Calculated properties

* ordered BaSnSe1.5Te1.5 in P-6m2, at 2 GPa: DFT (PBEsol) (remark: doubtful) density of states within about 0.2 eV of the Fermi level 0.345 states/eV per atom
* MgCu2-type Au2Na, on the lattice of Au2Pb: r2SCAN meta-GGA density of states within about 0.2 eV of the Fermi level 0.254 states/eV per atom